First-principles data

RuYb2H6 (space group Fm-3m, no. 225), (331) facet by r2SCAN+rVV10 -> surface energy per unit area 1.09 J/m2
Rb2Cd2O3 (space group C2/m), (001) surface by r2SCAN+rVV10 -> surface energy per unit area 0.50 J/m2
Nb3Rh (space group Pm-3n), (210) surface by r2SCAN+rVV10 -> surface energy per unit area 2.98 J/m2
ZnPdRa (space group P-6m2, no. 187), (10-11) facet by r2SCAN -> surface energy per unit area 0.54 J/m2
Ir3Cr (space group Pm-3m, no. 221), (110) facet by PBE -> surface energy per unit area 2.94 J/m2
PdLaGe (space group P63/mmc, no. 194), (10-13) facet by r2SCAN -> surface energy per unit area 1.09 J/m2
PdNaH (space group P4/mmm, no. 123), (110) facet by r2SCAN -> surface energy per unit area 0.41 J/m2
dysprosium sesquisulfide (space group Pnma, no. 62), (101) facet by r2SCAN -> surface energy per unit area 0.81 J/m2
TlZr3N2 (space group P63/mmc), (0001) surface by r2SCAN+rVV10 -> surface energy per unit area 1.96 J/m2
Sn2HfS6 (space group P-3m1, no. 164), (0001) facet by r2SCAN+rVV10 -> surface energy per unit area 0.14 J/m2
Rh5ZrKAs2 (space group P4/mmm, no. 123), (001) facet by PBE -> surface energy per unit area 0.32 J/m2
Cd3I2 (space group P-3m1, no. 164), (10-10) facet by r2SCAN+rVV10 -> surface energy per unit area 0.12 J/m2
Pb3Pd5Rb (space group P4/mmm, no. 123), (001) facet by r2SCAN -> surface energy per unit area 0.28 J/m2
Pt2CuAl (space group Fm-3m), (331) surface by r2SCAN -> surface energy per unit area 1.68 J/m2
AlPtSrBa (space group P3m1, no. 156), (0001) facet by r2SCAN+rVV10 -> surface energy per unit area 0.29 J/m2
Ir12Lu11Sr (space group P4/mmm, no. 123), (001) facet by r2SCAN -> surface energy per unit area 0.93 J/m2
D022 Ni3V (space group I4/mmm, no. 139), (112) facet, no spin by PBE -> surface energy per unit area 2.26 J/m2
Os2USi2 (space group I4/mmm, no. 139), (001) facet by r2SCAN -> surface energy per unit area 1.86 J/m2
BiIrSc (space group I4mm, no. 107), (001) facet by r2SCAN+rVV10 -> surface energy per unit area 0.29 J/m2
Heusler GaNi2Sc, (110) facet, no spin by r2SCAN -> surface energy per unit area 1.49 J/m2
LiO (space group Fm-3m), (311) surface by PBE -> surface energy per unit area 0.39 J/m2
AlRu2La2 (space group Immm, no. 71), (001) facet by r2SCAN -> surface energy per unit area 0.83 J/m2
Mo6CuS8 (space group P1, no. 1), (001) facet by r2SCAN -> surface energy per unit area 0.47 J/m2
Cu2LuLa (space group Fm-3m, no. 225), (110) facet by r2SCAN -> surface energy per unit area 0.95 J/m2